First-principles data

We ran PBE+D3(BJ) on monoclinic MgP2TiS6 (C2, no. 5) (remark: not the ground state) and found that its density of states at the Fermi level is 0.397 states/eV per atom, its degree of spin polarisation around EF is 50.44 % and its maximum spin magnetic moment on a single atom is 1.047 μ_B. When orthorhombic intermetallic VCoCu (Imm2, no. 44) is calculated with r2SCAN+rVV10, the density of states at the Fermi level is 0.679 states/eV per atom and the mean carrier speed at the Fermi energy is 3.454 10⁵ m/s. We ran DFT (PBE) on the (010) surface of orthorhombic CaZrSi2 (calcium zirconium silicide) (Amm2, no. 38) (8.2 Å slab) and found that its density of states at the Fermi level is 0.841 states/eV per atom. We ran r2SCAN meta-GGA on the (11-20) surface of PbSi9 (R3m) (7.9 Å film) and found that its density of states at the Fermi level is 0.255 states/eV per atom. When the W(111) surface (10.1 Å slab) is calculated with DFT (PBE), the density of states at the Fermi level is 0.646 states/eV per atom. We ran r2SCAN meta-GGA on Ni2GaAs (Pmn21) (remark: doubtful) and found that its density of states at the Fermi level is 0.369 states/eV per atom. When the (10-10) surface of HfN (P63/mmc) (10.8 Å film) is calculated with DFT-LDA, the density of states at the Fermi level is 0.367 states/eV per atom. We ran DFT (PBE) on hexagonal ordered Ta0.5Nb0.5N (P-6m2, no. 187) and found that its density of states at the Fermi level is 0.191 states/eV per atom and its mean carrier speed at the Fermi energy is 4.531 10⁵ m/s.